Calculated properties

| compound | symmetry | case | theory | remark | result |
|---|---|---|---|---|---|
| ScGeTe | - | (100) film, about 10 Å thick (on the ordered crystal's own axes), with Se for the outermost Te | SCAN+rVV10 | - | workfunction 4.24 eV |
| MoW4TaN6 | P3m1, No. 156 | point defect C_{N} (site 2 of 6), 1 in every 24 substituted | GGA-PBEsol | - | substitution energy 1.54 eV |
| Ga2Mg6Sr | P4/mmm, No. 123 | neutral point defect Vac_{Mg} (site 3 of 3), 36-atom supercell | r2SCAN meta-GGA | - | average outward displacement of the defect's nearest neighbors -0.037 angstrom; largest displacement of a host atom 0.099 angstrom |
| Pb3S2Te | C2/c, No. 15 | - | LAK | doubtful: it includes the strain energy of another functional's geometry | E_form -0.64 eV atom⁻¹ |
| AlGa3P3Sb | R3m, No. 160 | (11-20)-oriented surface, film 7.9 angstroms in thickness | sX-LDA | - | theoretical E_g^dir 1.609 eV |
| KPb2C2O6F | P63/mmc | sheet, 1 layer | DFT-LDA | doubtful | direction-averaged hole mass m_h (harmonic mean) 1.839 mₑ |
| AgCoZr4 | P4/mmm, No. 123 | (110)-oriented surface, film 9.0 angstroms in thickness | HSE12s | doubtful: it includes the strain energy of another functional's geometry | surface formation energy 1.95 J/m² |
| Ni3Co3La3As5P | P1, No. 1 | pair in the middle configuration | HISS | doubtful: it includes the strain energy of another functional's geometry | pair interaction energy (negative = attractive) 0.244 eV |